Computed values

BMe(SMe)2, 150 °C by PBE-D3 → transition-state (TS) energy for the reaction on oxide 0.46 eV, ΔE$_{rxn}$ on oxide -0.33 eV, log₁₀ of the selectivity S for oxide -1.56, log10 hole-coating exposure (Pa·s) 6.20
Bi2O2Te (space group I4/mmm), (001) surface by r²SCAN+rVV10 → specific surface energy 0.65 J/m^2
Sc2AlF9 (space group P-3m1) by r²SCAN → volume 14.7 A^3/atom
monoclinic Y$_{2}$Os$_{2}$Al (space group C2/c, monoclinic) by r²SCAN → mass density 9.38 g/cm3, energy relative to competing phases 52 meV atom⁻¹, cohesive energy 6.03 eV/atom, density of states at the Fermi level 0.69 per eV per atom
ZrN on 1.8 nm HfO2 and 0.7 nm SiO2, cap plane with 1 Zr, oxygen plane with 3 vacant, contact plane with 4 vacant, second plane with 1 C by drift-diffusion with the PBEsol/HSE06 barrier → V$_{T}$ 0.110 V
trigonal Na$_{3}$La$_{2}$Th (space group P$\bar{3}$m1, trigonal) by r²SCAN → net magnetization 0.00 Bohr magnetons per atom
rhombohedral TlGaO$_{2}$(0001) slab (space group R32, rhombohedral) by HSE06, with the vacuum from r²SCAN+rVV10 → ionization energy I from DFT-HSE06 5.79 eV, HSE06 electron affinity of the most stable surface 2.62 eV
Fe2VSi (space group Fm-3m) by r²SCAN → E$_{f}$ -0.36 eV/atom
Ba2Pd2Sn (space group C2/c), (110) surface by r²SCAN → specific surface energy 0.57 J/m^2
AlN: AlN with 1 C added, and 1 Al and 2 N removed, in charge state +1, structure 9de0c1 by r²SCAN → relative energy (starting structure = 0) -3.55 eV
tetragonal ThCoSi (space group P4/nmm, tetragonal) by r²SCAN+rVV10 → net magnetization 0.41 Bohr magnetons per atom
tetragonal Li$_{2}$EuSiS$_{4}$ (space group I$\bar{4}$2m, tetragonal) by r²SCAN → volume 20.0 A^3/atom